r²SCAN ΔSCF run on a-In–Ga–Zn–O with cation ratio In:Ga:Zn = 3:1:1, In atom (neighbours O at 2.10, 2.19, 2.21 and 2.24 Å; H at 1.74 Å; nearest metal In at 3.33 Å; 1.74 Å from the defect) at an O vacancy holding two H (charge 0; as two H on metals; the missing O was bonded to 1 In and 2 Ga; nearest metals Ga at 2.0 Å, Ga at 2.2 Å, In at 2.7 Å, In at 3.4 Å and In at 3.6 Å) (remark: not checked against measurements; a learned potential made the glass) finished: In 3d XPS binding energy shift vs. the mean over In atoms in the defect-free film = -0.47 eV
harmonic transition-state theory on rev-vdW-DF2 run on elementary step Ru(dmpd)2* → Ru(CH3C(CH2)CHC(CH2)CH2)(dmpd)* + H* on CO-precovered Ru(10-15) (5.9 CO/nm²), 1.69 nm² cell, dmpd: 2,4-dimethylpentadienyl (remark: this method missed its lab check on clean surfaces' barriers; any barrier to entering the layer is left out; may be too fast, as any rise to the separated fragments isn't counted) finished: log10(sr) at 300 °C, with sr the reactive sticking coefficient without blocking by the layer = 0.0
PBEsol ΔSCF on r²SCAN+rVV10 geometries run on α-quartz SiO2(10-10) with 7.6 vicinal silanols per nm², Al atom (bonded to 2 C and Cl, and to O of the surface) of intact adsorbed AlMe2Cl, coverage 0.76 per nm² (remark: its lab check passed, but had no case like this; its calibration, in a metal, may not carry over) finished: Al 2p3/2 binding energy (referenced to the vacuum level of the adsorbate-free surface, calibrated to one measured line) = 78.91 eV
ωB97X-D3(BJ) run on the gas-phase ligand exchange SiF4 + BCl3 → SiClF3 + BCl2F finished: entropy change from separated reactants to the transition state on the singlet potential energy surface at 298 K and 1 bar = -158.4 J/(mol K), zero-point energy of the singlet transition state relative to the separated reactants = 2.2 kJ/mol
HSE06-D3(BJ)//r²SCAN+rVV10 run on FeF3(01-12) at its fivefold site, reaction FeCl* + F* + SiCl4(g) → FeCl2* + SiFCl3(g) at a top Fe atom (originally bonded to 5 F), 1.33 nm² cell (remark: not checked against measurements; a state may be metastable) finished: ΔE_uptake of the ligand = -0.15 eV
LAK on r²SCAN geometries run on amorphous In-Ga-Zn oxide (In:Ga:Zn = 1:3:6), O atom (bonded to 1 Ga and 2 Zn; 3.00 Å from the defect) at an O vacancy (charge +2; the missing O was bonded to 1 Ga and 3 Zn; nearest metals Zn at 2.0 Å, Zn at 2.0 Å, Ga at 2.2 Å, Zn at 2.8 Å and Ga at 3.0 Å) (remark: such values missed their lab check; a learned potential made the glass; includes a lasting rearrangement of the glass; the sign means little, as η is near 1) finished: ¹⁷O C_Q = -3.90 MHz
r²SCAN+rVV10 run on CaMgSi2O6 (amorphous), reaction Si-O + HF → Si-F + H-O of one molecule with one Si-O bond, one Si–O site (1.62 Å) chosen for a low transition state, Si attacked and bonded to 4 O, O leaving and bonded to 1 Si and 2 Mg at 110° and 120° to the bond, measured in the product (remark: a learned potential made the glass; other bonds change too; the attacked bond doesn't fully break) finished: distance between the attacked Si and the leaving O = 1.72 Å, Si–F distance (attacked atom to the molecule's F) = 1.83 Å, distance between the F of the molecule and the transferred H = 2.06 Å, separation between the departing oxygen and the hydrogen being transferred = 0.98 Å
DFT-r2SCAN run on Si at the [1-10] Σ19 (331) symmetric tilt GB in fcc Cu, replacing Cu, 0.9 solute atoms per nm² finished: d_min(Si-Cu) = 2.39 Å, Bader partial charge on the Si solute = 0.16 e, solute-induced expansion normal to the boundary (relative to the clean boundary) = 0.00 Å